crystal; system; method; remark; result
amorphous oxide of Ga and Zn in the atomic ratio 5:1; "Ga atom (bonded to 4 O; 3.03 Å from the defect) at interstitial H (charge +1; as a hydroxyl; nearest metals Ga at 2.4 Å, Ga at 2.5 Å, Ga at 2.9 Å, Ga at 3.0 Å and Ga at 3.0 Å)"; r2SCAN; "such values missed their lab check; a learned potential made the glass"; "C_Q (e²qQ/h) of ⁷¹Ga -24.9 MHz; η_Q 0.82"
gaseous AlMe2(dmp); name: (3-dimethylaminopropyl)dimethylaluminium; binary-encounter-Bethe (BEB) theory on G0W0 levels//ωB97X-D3(BJ); not checked against measurements; "electron-impact ionization rate constant (Maxwellian EEDF, T_e = 2 eV) 7.9e-16 m³/s; electron-impact ionization rate constant (Maxwellian EEDF, T_e = 3 eV) 6.1e-15 m³/s; electron-impact ionization rate constant (Maxwellian EEDF, T_e = 5 eV) 3.8e-14 m³/s; electron-impact ionization rate constant (Maxwellian EEDF, T_e = 10 eV) 1.9e-13 m³/s"
amorphous In-Ga-Zn-O (In:Ga:Zn = 1:4:1); "Zn atom (neighbours O at 1.90, 1.96, 1.98 and 2.10 Å; nearest metal Ga at 2.89 Å; 2.66 Å from the defect) at an O vacancy (charge +2; the missing O was bonded to 2 Ga and 1 Zn; nearest metals Ga at 1.6 Å, Ga at 2.4 Å, Zn at 2.7 Å, Ga at 3.0 Å and Ga at 3.5 Å)"; LAK on r²SCAN geometries; "such values missed their lab check; a learned potential made the glass; includes a lasting rearrangement of the glass"; "electric quadrupole interaction constant C_Q(⁶⁷Zn) 30.2 MHz; η_Q 0.44"
zinc-blende gallium monoarsenide; substitutional Pd on the Ga site, charge 0, spin 3/2, about Td symmetry, nucleus: Ga with 4 As at 2.45 Å, 6.92 Å from the atom with the most spin, mean of 12 alike; DD-PBE0 on HSE06 geometries; the ground state is unsure; atomic spin population (Voronoi partitioning) 0.001 electrons